Simulation summary

## Sn3GeSi2N8 (space group Pm)
GGA-PBE results
average volume per atom: 14 Å^3/atom

## Pb2 S1 Te1 (space group No. 123)
GGA-PBE results
average volume per atom: 28 Å^3/atom

## WS2, sheet, +2% biaxial strain in its plane
GGA-PBEsol results
remark: without LO-TO splitting
maximum zone-center phonon frequency (no LO-TO splitting): 430 cm-1

## Ga3 In1 S1 Se3 (space group No. 156)
PBE0@PBE results
calculated lowest direct band-gap energy E_dir: 2.064 eV